Simulation summary

At the PET-MAD-S 1.6+D3(BJ) (machine-learned potential) level, C4H16Cl6N2Pt (#71) shows a V/N of 13.1 Å³/atom. According to DFT (r2SCAN), NaSnF2Br (P21/m) (on the lattice of NaSnF2Cl) has a calculated Eg (direct) of 3.632 eV. According to DFT (PBEsol), RhNi7 (Fm-3m) has a ΔHf of 0.03 eV/atom. At the DFT (PBEsol) level, HfFe5 (#216) shows a V/N of 12.5 Å³/atom. According to DFT (r2SCAN), IrRh5Al8 (#10) (-0.75% biaxial strain parallel to (001)) has a density of states within about 0.4 eV of the Fermi energy of 0.399 states/eV per atom, a total energy per atom referenced to zero strain of 1.672 meV atom⁻¹ and a direction-averaged in-plane stress σip (positive for tension) of -2.379 GPa. At the DFT (r2SCAN) level, As2S2Te (#139) shows a density ρ of 5.117 g cm⁻³, a ⟨dNN⟩ of 2.698 angstrom, a length of lattice vector a of 4.355 angstrom, a lattice parameter c of 11.69 angstrom and an average of the 4 shortest interatomic distances from the As site of 2.492 angstrom. At the DFT (r2SCAN) level, Ga2F3 (C2/m) (at 16 GPa) shows an effective mass of electrons of 0.44 m_e. According to hybrid DFT (HSE06), PbGeAs2 (I-42d) (at 1 GPa) has a calculated band gap of 0.24 eV. According to DFT (r2SCAN), RbKCo4Te4 (#12) (NSP calculation) has a density of states within about 0.2 eV of the Fermi energy of 0.756 states/eV per atom. At the EV93 level, BiAsO4 (#141) (remark: doubtful) shows a reciprocal of the direction-averaged inverse hole effective mass of 0.841 m_e. According to DFT (PBEsol), SrZnSi (P-6m2) (on the lattice of LaZnSi) has an elastic stiffness constant C13 of 45.39 GPa, an elastic stiffness constant C33 of 85.27 GPa, an elastic stiffness constant C44 of 43.71 GPa, a Poisson's ratio (Voigt–Reuss–Hill average) of 0.235, a longitudinal wave speed cL in a polycrystal of 5.305 km s⁻¹ and an aggregate shear-wave velocity VS of 3.122 km s⁻¹. At the DFT (PBEsol) level, Cu2SnTe3 (#44) shows a V/N of 28.0 Å³/atom.